First-principles data

Ga<sub>3</sub>Al<sub>2</sub>N<sub>3</sub>P<sub>2</sub> in R3m, no. 160, (11-20) face, thickness t = 5.1 Å by r2SCAN+SOC (remark: doubtful: it includes the strain energy of another functional's geometry) -> surface energy γ 0.9 J/m^2
RbAgAu<sub>2</sub>Se<sub>2</sub> in C2/m, no. 12 by PBEsol -> electron band mass 0.33 m_0
HfPt8 in I4/mmm, (100) surface, 4.2 Å film by PBEsol -> vacuum work function 5.4 eV
Zr5Ge3N in P63/mcm by HISS -> near-Fermi-level density of states (DOS, window half-width ≈ 0.4 eV) 0.332 states/eV per atom, Voigt–Reuss–Hill shear modulus 114.2 GPa, VRH-averaged elastic modulus E 278.0 GPa, second-order elastic constant C<sub>11</sub> 340.8 GPa, second-order elastic constant C<sub>12</sub> 97.27 GPa, second-order elastic constant C<sub>13</sub> 74.01 GPa
Nb<sub>5</sub>VW<sub>4</sub> in P4/mmm, no. 123, (101) face, thickness t = 12.5 Å by vdW-DF3-opt1 (remark: doubtful: it includes the strain energy of another functional's geometry) -> surface energy γ 3.4 J/m^2
Ta2NbSiC4 in P3m1, (11-20) surface, 8.2 Å film by PET-MAD-S 1.6 (machine-learned potential) -> surface energy γ 2.2 J/m^2
ordered GaTe<sub>0.25</sub>Se<sub>0.5</sub>S<sub>0.25</sub> in Pm, no. 6 by HLE17 -> orientationally averaged effective hole mass (harmonic average) 0.427 m_0
YGe in Pnma, (100) surface, 15.8 Å film by r²SCAN -> surface energy γ 1.6 J/m^2